optPBE-vdW run on AlIn3N8Sc4 (space group Pm), neutral N self-interstitial (N_i), 32-atom supercell, elemental reference states (remark: doubtful: it includes the strain energy of another functional's geometry) finished: defect formation enthalpy ΔHf = 3.3 eV